With rev-vdW-DF2, we obtain for TaF5 adsorbed on Si-terminated TaSi2(10-12) precovered with 15.7 Si per nm² (1.53 nm² cell) (remark: the surface itself rearranges; the layer rearranges into a lower form than its reference; an adsorbed state may be short-lived; the layer has a lower arrangement that the search missed; the layer is metastable) a d(Ta_ads–Si_surf), shortest of 2.74 Å, a d(F_ads–Si_surf), shortest of 1.76 Å and a maximum Ta–F bond distance in the adsorbate of 2.28 Å.